formula & symmetry & case & theory & E$_{vac}$ − E$_{VBM}$ [eV] \\
\hline
F$_4$LaRb(11-20) slab & R-3m & 4.2 Å thick film & DFT (LDA) & 7.52 \\